| formula | case | method | remark | result |
|---|---|---|---|---|
| aqueous reaction HOOCCOOH + Zn(OH)(OGa(OH)2(H2O))(H2O)2 → Zn(OH)(OC(O)(C(O)(OH)))(H2O)2 + Ga(OH)3(H2O) | undissociated solutes at 1 mol L⁻¹ in pure water, no explicit solvent molecules | ωB97M-V/SMD//B3LYP-D4 | checked against only a few measurements | Gibbs energy of reaction at 25 °C -6.5 kJ/mol; electronic energy of reaction 8.4 kJ/mol |
| corundum (Al2O3) | Sb-on-Al substitution, neutral defects, 1 × 10²⁰ cm⁻³, directionally averaged | PBEsol (partly with r2SCAN force constants) + T-matrix and Boltzmann transport | the same calculation in r2SCAN missed its lab check; may not be converged in the phonon mesh | lattice thermal conductivity at 200 K 39.0 W/(m K); lattice thermal conductivity at 400 K 19.0 W/(m K); lattice thermal conductivity at 600 K 13.2 W/(m K) |
| WOCl3(ads) → WOCl2(ads) + Cl(ads) on Si-terminated tetragonal WSi2(112) | - | RPBE//rev-vdW-DF2 | this method puts whole depositions too far uphill; the surface itself rearranges | reaction energy (each species adsorbed separately) -1.02 eV |
| amorphous phase of In-Ga-Zn-O with 3:1:2 cation stoichiometry | O atom (bonded to 1 In, 1 Ga and 1 Zn; 2.95 Å from the defect) at interstitial H (charge +1; as a hydroxyl; nearest metals Ga at 2.7 Å, In at 2.8 Å, In at 2.8 Å, In at 2.8 Å and Zn at 2.9 Å) | HSE06 on r2SCAN geometries | such values missed their lab check; a learned potential made the glass; includes a lasting rearrangement of the glass | quadrupole coupling C_Q of ¹⁷O 5.33 MHz |
| alpha-Ge | K diffusing interstitially, path: the lowest for long-range travel, charge +1 | DFT (PBEsol) | the same calculation in r2SCAN missed its lab check | lowest principal value of the saddle's elastic dipole less the ground state's orientation average (positive if it expands the crystal) -9.1 eV; middle principal value of the saddle's elastic dipole less the ground state's orientation average (positive if it expands the crystal) 7.4 eV; highest principal value of the saddle's elastic dipole less the ground state's orientation average (positive if it expands the crystal) 7.4 eV |
| gaseous MgBr2 | name: magnesium dibromide | PBE0-D3(BJ)//ωB97X-D3(BJ) | not checked against measurements | adiabatic ionization energy 10.23 eV; vertical electron affinity 0.64 eV; adiabatic electron affinity 1.26 eV; anion vertical detachment energy 1.99 eV |
| free-standing h-BN monolayer with an Ag adatom | - | HSE06 hybrid DFT | the electrons may not be bound; the conduction band edge is a weakly bound state; such values missed their lab check | transition level below conduction band (0/-1) 0.79 eV |
| the aqueous equilibrium [WO4]²⁻ + HF ⇌ [WO3F(OH)]²⁻ | - | r2SCAN-D4/SMD//B3LYP-D4 with no outer waters | not checked against measurements, and ωB97M-V/SMD's mean absolute error on binding constants is 8.1 log units | log10 of the equilibrium constant at 25 °C 5.5 |
| amorphous phase of In-Ga-Zn-O with 1:1:2 cation stoichiometry | Zn atom (bonded to 4 O; 2.52 Å from the defect) at interstitial H (charge +1; as a hydroxyl; nearest metals Zn at 2.2 Å, Zn at 2.5 Å, Zn at 2.5 Å, In at 2.7 Å and Zn at 3.1 Å) | HSE06 on r2SCAN geometries | such values missed their lab check; a learned potential made the glass | quadrupole coupling C_Q of ⁶⁷Zn -10.6 MHz |
| amorphous phase of In-Ga-Zn-O with 2:1:3 cation stoichiometry | O atom (bonded to 1 In, 1 Ga and 1 Zn; 2.63 Å from the defect) at an O vacancy holding one H (charge +1; as H on metal; the missing O was bonded to 1 In, 2 Ga and 1 Zn; nearest metals Ga at 1.8 Å, Zn at 2.0 Å, Ga at 2.3 Å, In at 2.6 Å and In at 3.3 Å) | LAK on r2SCAN geometries | such values missed their lab check; a learned potential made the glass; the sign means little, as η is near 1 | quadrupole coupling C_Q of ¹⁷O -4.62 MHz |
| amorphous oxide of In and Zn in the atomic ratio 1:3 | O atom (bonded to 1 In and 3 Zn; 3.51 Å from the defect) (the higher in coupling of 2 such) at an O vacancy (charge +2; the missing O was bonded to 2 In and 2 Zn; nearest metals Zn at 1.8 Å, Zn at 2.4 Å, In at 2.6 Å, Zn at 2.6 Å and In at 2.7 Å) | r2SCAN meta-GGA | such values missed their lab check; a learned potential made the glass | quadrupole coupling C_Q of ¹⁷O -2.00 MHz; field-gradient asymmetry η 0.57 |
| Ru_Mo defect in a free-standing 2H-MoS2 monolayer | - | r2SCAN+rVV10 | such values missed their lab check | transition level above valence band (0/-1) 1.83 eV; transition level below conduction band (0/-1) -0.07 eV; transition level relative to the vacuum level (0/-1) -4.33 eV |
| SiCl4 adsorbed on fluorinated MgO(111), with 13.1 bridging F per nm² | coverage 1.09 × 10¹⁴ cm⁻², molecular state | r2SCAN+rVV10 | - | deformation energy of the surface 0.00 eV; deformation energy of the adsorbate 0.00 eV; interaction energy of the deformed adsorbate and surface -0.34 eV; nonlocal dispersion term of the adsorption energy -0.26 eV; zero-point energy change on adsorption 0.01 eV; highest harmonic wavenumber of the adsorbate 617 cm-1 |
| amorphous HfO2 layer between (001)-oriented TiN electrodes with an additional 5.2 oxygen atoms per square nanometre | Ti atom (bonded to 5 N at 1.94 to 2.12 Å; 4.1 Å from the defect's centre; 0.3 Å into the electrode from the electrode's outer plane) at H on O's site (2.6 Å into the amorphous HfO2 from the electrode's outer plane) in a stack | PBEsol ΔSCF on r2SCAN geometries | atoms' shifts narrowly missed their lab check; one small model of the interface; the stack has a lower, rebuilt form; atoms move off their sites | core-level Ti 2p3/2 binding energy (from the Fermi level, calibrated to one measured line) 455.70 eV; core-level Ti 2p binding-energy shift (relative to the mean line inside the electrode without the defect) 0.19 eV; initial-state part of the Ti 2p shift (relative to the mean line inside the electrode without the defect) 0.18 eV; final-state (screening) part of the Ti 2p shift (relative to the mean line inside the electrode without the defect) 0.01 eV |
| Co adatom on Si-terminated fluorite CoSi2(111) | non-reconstructed surface, lowest-γ termination | DFT (PBEsol) | not checked against measurements; a lower form of the defect may exist; this ideal face wouldn't be stable in equilibrium | effective formation energy (against the bulk, stoichiometric crystal at 300 °C) 1.03 eV |
| H at an interstitial site in amorphous Ga-Zn oxide (Ga:Zn = 1:2 at. ratio) | total charge -1, r(H–Zn)₁ = 1.60 Å, r(H–Zn)₂ = 1.64 Å, r(H···O) = 2.41 Å to the nearest O | r2SCAN meta-GGA | a learned potential made the glass; this method's wavenumbers just missed their lab check | highest harmonic wavenumber of H 1648 cm-1; Bader charge of H -0.38 e |